crystal, space group, case, method, result
Cu3Au-type Pt3In, -, "+2.25% strain along the [111] axis, no transverse cell relaxation", DFT (PBEsol), DOS within ~0.2 eV of EF 0.774 states/eV per atom; ⟨vF⟩ 3.863 10⁵ m/s; strain energy 8.426 meV per atom; uniaxial normal stress (compression negative) 7.221 GPa
β-MgAgSb, P4/nmm, +1.5% biaxial strain in the (100) plane, DFT (r2SCAN), min. optical phonon freq. at Γ (imag. as negative) 33.24 1/cm